Calculated properties

wurtzite CoO(0001) with 5.7 bridging OH per nm² (a model of cobalt's native oxide), reaction Ru(EtCp)2 → C14H17Ru* + H* (by C-H scission, and then H2O leaves to the gas; Ru(EtCp)2 = bis(ethylcyclopentadienyl)ruthenium) at a full inhibitor layer of (dimethylamino)trimethylsilane (bound by SiMe3(NMe2) + H* → SiC3H9* + C2H7N; 2.8 per nm²), 1.40 nm² cell
functional: HSE06-D3(BJ)//r2SCAN+rVV10
remark: not checked against measurements
ΔE_rxn (separated reactants → adsorbed products): 1.36 eV
ΔE, separated reactants → separated products: 2.16 eV

amorphous HfO₂ with 6.7 OH/nm², reaction O-H* + HfCp(NMe2)3 → O-Hf(C5H5)(NMe2)2* + HNMe2 (HfCp(NMe2)3 = (cyclopentadienyl)tris(dimethylamido)hafnium) at a full inhibitor layer of trimethoxy(phenyl)silane (bound by SiPh(OMe)3 + H* → SiC8H11O2* + CH4O; 2.5 per nm²), less one molecule per cell,, 1.19 nm² supercell
functional: ωB97M-V//r2SCAN+rVV10
remark: not checked against measurements; a surface atom is drawn up, over an unknown barrier; one patch of a glass that a learned potential made; the reference layer relaxed to a lower form
ΔE_rxn (separated reactants → adsorbed products): -1.03 eV
ΔE, separated reactants → separated products: -0.62 eV

model Ru native oxide: disordered RuO₂ overlayer on Ru(0001), 3.8 OH per nm², reaction O-H* + Ru(EtCp)2 → O-Ru(EtCp)* + EtCpH (Ru(EtCp)2 = bis(ethylcyclopentadienyl)ruthenium) at a full inhibitor layer of bis(dimethylamino)dimethylsilane (bound by SiMe2(NMe2)2 + H* → SiC4H12N* + C2H7N; 1.9 per nm²), 1.57 nm² supercell
functional: optB88-vdW//r2SCAN+rVV10
remark: not checked against measurements; its electronic state is in doubt; one patch of a glass that a learned potential made
ΔE, separated reactants → separated products: 1.10 eV

clean iridium (111) surface, reaction C4H9S* → C4H9* + S* at a full inhibitor layer of butanethiol (bound by BuSH → C4H9S* + ½ H2; 5.7 per nm²), 1.59 nm² supercell
functional: r2SCAN+rVV10
remark: this method missed its lab check on layers' densities and losses; the products may lie far above their lowest places
heat of reaction at the DFT energy level (ΔE), to adsorbed products: 0.11 eV

clean copper (111) surface, reaction Ru(tmm)(CO)3 → Ru(tmm)(CO)2* + CO* (Ru(tmm)(CO)3 = tricarbonyl(trimethylenemethane)ruthenium) at a full inhibitor layer of butanoic acid (bound by nPrCOOH → C4H7O2* + ½ H2; 6.1 per nm²), 1.48 nm² supercell
functional: rev-vdW-DF2//r2SCAN+rVV10
remark: not checked against measurements; a product has no bond to the surface, and might desorb; a surface atom is drawn up, over an unknown barrier; the inhibitors move aside, over an unknown barrier
ΔE_rxn (separated reactants → adsorbed products): 2.33 eV

SiC (4H polytype, (0001) surface, one H bound to each top Si), reaction Si-H* + Ru(dmbd)(CO)3 → Si-Ru(CO)3(dmbd·H)* (Ru(dmbd)(CO)3 = tricarbonyl(2,3-dimethylbutadiene)ruthenium), 0.98 nm² supercell
functional: ωB97M-V//r2SCAN+rVV10
remark: not checked against measurements; on the hexagonally stacked one of this polytype's two terraces
ΔE_rxn (separated reactants → adsorbed products): 1.08 eV

clean ruthenium (0001) surface, reaction Hf(NMe2)4 → Hf(NMe2)3* + NMe2* (Hf(NMe2)4 = tetrakis(dimethylamido)hafnium) at a full inhibitor layer of phenol (bound by phenol → C6H5O* + ½ H2; 2.5 per nm²), 1.57 nm² supercell
functional: r2SCAN+rVV10
remark: not checked against measurements; the inhibitors move aside, over an unknown barrier
ΔE_rxn (separated reactants → adsorbed products): -0.88 eV

bare TaN(100), cubic phase, distorted, reaction Ru(EtCp)2 → Ru(EtCp)* + EtCp* (Ru(EtCp)2 = bis(ethylcyclopentadienyl)ruthenium), 1.54 nm² supercell
functional: RPBE//r2SCAN+rVV10
remark: not checked against measurements; a structure isn't fully relaxed; its electronic state is in doubt; the ideal slab's distortion is peculiar to this cell
reaction energy with the products still adsorbed and the surface annealed, referenced to the separated reactants: 0.31 eV

methylated amorphous SiO2 (a model of SiOCH), with 2.8 Si-CH3 and 1.4 OH per nm², reaction O-H* + Mn(iPr-amd)2 → O-Mn(iPr-amd)* + HiPr-amd (Mn(iPr-amd)2 = bis(N,N'-diisopropylacetamidinato)manganese) at a full inhibitor layer of (dimethylamino)trimethylsilane (bound by SiMe3(NMe2) + H* → SiC3H9* + C2H7N; 0.7 per nm²), 1.45 nm² cell
functional: r2SCAN+rVV10
remark: not checked against measurements; one patch of a glass that a learned potential made; the slab may have a lower form
ΔE_rxn (separated reactants → adsorbed products): -1.51 eV
ΔE, separated reactants → separated products: 0.28 eV

bare TiN(100) surface, reaction [CH3S]* + MoO2Cl2 → Cl* + [CH3S]MoO2Cl at a full inhibitor layer of methanethiol (bound by MeSH → CH3S* + ½ H2; 6.2 per nm²), 1.78 nm² supercell
functional: optB88-vdW//r2SCAN+rVV10
remark: not checked against measurements; other bonds change too
ΔE_rxn (separated reactants → adsorbed products): -0.51 eV
ΔE, separated reactants → separated products: 0.23 eV

amorphous InGaZnO₄ with 6.9 OH/nm², reaction Hf(NEtMe)4 → Hf(NEtMe)3* + NEtMe* (Hf(NEtMe)4 = tetrakis(ethylmethylamido)hafnium), 2.33 nm² supercell
functional: r2SCAN+rVV10
remark: not checked against measurements; one patch of a glass that a learned potential made; the slab has a lower form
ΔE_rxn (separated reactants → adsorbed products): -1.80 eV

bare TiC(100) surface, reaction Ru(EtCp)2 → C14H17Ru* + H* (by C-H scission; Ru(EtCp)2 = bis(ethylcyclopentadienyl)ruthenium) at a full inhibitor layer of butanethiol (bound by BuSH → C4H9S* + H*; 2.5 per nm²), less one molecule per cell,, 1.21 nm² supercell
functional: optB88-vdW//r2SCAN+rVV10
remark: not checked against measurements
ΔE_rxn (separated reactants → adsorbed products): -0.23 eV

a-MoO₃ with 4.1 OH/nm² (Mo native oxide model), reaction [C5H4N]H* + HfCl4 → [C5H4N]HfCl3* + HCl at a full inhibitor layer of pyridine (bound by pyridine → C5H4N* + H*; 2.0 per nm²), less one molecule per cell,, 1.46 nm² supercell
functional: HSE06-D3(BJ)//r2SCAN+rVV10
remark: not checked against measurements; a structure isn't fully relaxed; its electronic state is in doubt; one patch of a glass that a learned potential made
ΔE, separated reactants → separated products: 0.71 eV

amorphous Al2O3 with 7.2 F per nm², reaction Hf(OtBu)4 → Hf(OtBu)3* + OtBu* (Hf(OtBu)4 = tetrakis(tert-butoxo)hafnium), 2.22 nm² cell
functional: HSE06-D3(BJ)//r2SCAN+rVV10
remark: not checked against measurements; one patch of a glass that a learned potential made; the slab has a lower form
ΔE_rxn (separated reactants → adsorbed products): -4.03 eV

clean molybdenum (110) surface, reaction MoF6 → MoF6* (between the inhibitors) at a full inhibitor layer of butanal (bound by butanal → C4H7O* + ½ H2; 5.9 per nm²), less one molecule per cell,, 1.54 nm² supercell
functional: optB88-vdW//r2SCAN+rVV10
remark: not checked against measurements; other bonds change too
ΔE_rxn (separated reactants → adsorbed products): -2.60 eV

β-Si3N4(0001) with 6.0 OH and 6.0 NH per nm², carrying the product of Ru(chd)(CO)3 → Ru(chd)(CO)2* + CO, reaction Ru(chd)(CO)2* + H2 → RuH(CO)2(chd·H)* (and then RuC8H10O2 leaves to the gas), 1.50 nm² cell
functional: rev-vdW-DF2//r2SCAN+rVV10
remark: not checked against measurements; the reference surface relaxed to a lower form; the slab has a lower form
ΔE_rxn (separated reactants → adsorbed products): -0.49 eV
ΔE, separated reactants → separated products: 0.16 eV
desorption energy E_des of the gas-phase product: 0.65 eV